crystal & space group & case & method & result \\
\hline
ZrMoP & P-62m & - & r²SCAN & ρ 7.57 g cm⁻³; signed distance to the hull of all other phases (positive above) -35 meV per atom; cohesive energy (E_coh) 5.98 eV/atom; DOS at the Fermi level 0.38 per eV per atom \\
Pt5Ge2 & P4/mmm & - & r²SCAN & ρ 16.86 g cm⁻³; signed distance to the hull of all other phases (positive above) 59 meV per atom; cohesive energy (E_coh) 5.47 eV/atom; DOS at the Fermi level 0.13 per eV per atom \\
Cu2TcCl6 & R-3 & - & r²SCAN+rVV10 & ρ 3.82 g cm⁻³; signed distance to the hull of all other phases (positive above) -31 meV per atom; cohesive energy (E_coh) 3.42 eV/atom \\
LaScSi & I4/mmm & spin polarization neglected & r²SCAN & ρ 4.60 g cm⁻³; cohesive energy (E_coh) 4.88 eV/atom; DOS at the Fermi level 1.191 per eV per atom \\
Zr6MnTe2 & P-62m & - & r²SCAN & ρ 7.32 g cm⁻³; signed distance to the hull of all other phases (positive above) -10 meV per atom; cohesive energy (E_coh) 5.20 eV/atom; DOS at the Fermi level 0.59 per eV per atom \\
IrIn16Ga15Sb32 & Imm2 & - & r²SCAN+rVV10 & ρ 5.77 g cm⁻³; signed distance to the hull of all other phases (positive above) 58 meV per atom; cohesive energy (E_coh) 3.05 eV/atom; DOS at the Fermi level 0.10 per eV per atom \\
Sr3PrMg8(PO4)8 & P1 & - & GGA-PBEsol & ρ 3.17 g cm⁻³; signed distance to the hull of all other phases (positive above) 64 meV per atom \\
W2CuAl5 & P-4m2 & - & r²SCAN+rVV10 & ρ 8.21 g cm⁻³; signed distance to the hull of all other phases (positive above) 0 meV per atom; cohesive energy (E_coh) 5.14 eV/atom; DOS at the Fermi level 0.09 per eV per atom \\
WCrB & Pnma & - & r²SCAN & ρ 12.79 g cm⁻³; signed distance to the hull of all other phases (positive above) 17 meV per atom; cohesive energy (E_coh) 6.17 eV/atom; DOS at the Fermi level 0.59 per eV per atom \\
C14 LuTc2 & - & - & r²SCAN+rVV10 & ρ 11.76 g cm⁻³; signed distance to the hull of all other phases (positive above) -143 meV per atom; cohesive energy (E_coh) 6.24 eV/atom; DOS at the Fermi level 1.08 per eV per atom \\
SrLaCuSe3 & Pnma & - & r²SCAN & ρ 5.76 g cm⁻³; signed distance to the hull of all other phases (positive above) 12 meV per atom; cohesive energy (E_coh) 4.69 eV/atom \\
Zr5Te8 & R-3m & - & r²SCAN+rVV10 & ρ 6.50 g cm⁻³; cohesive energy (E_coh) 4.88 eV/atom; DOS at the Fermi level 0.523 per eV per atom \\
DyZrSb & I4/mmm & - & r²SCAN & ρ 8.24 g cm⁻³; signed distance to the hull of all other phases (positive above) -6 meV per atom; DOS at the Fermi level 0.95 per eV per atom \\
CdC6O4N2H2 & P2_1/c & - & r²SCAN+rVV10 & ρ 2.86 g cm⁻³; signed distance to the hull of all other phases (positive above) 202 meV per atom; cohesive energy (E_coh) 5.43 eV/atom \\
AgZn2InTe4 & I-4 & - & r²SCAN+rVV10 & ρ 5.84 g cm⁻³; signed distance to the hull of all other phases (positive above) 7 meV per atom; cohesive energy (E_coh) 2.80 eV/atom \\
LaIrCu & Pnma & - & r²SCAN & ρ 11.05 g cm⁻³; signed distance to the hull of all other phases (positive above) 106 meV per atom; cohesive energy (E_coh) 5.43 eV/atom; DOS at the Fermi level 0.35 per eV per atom \\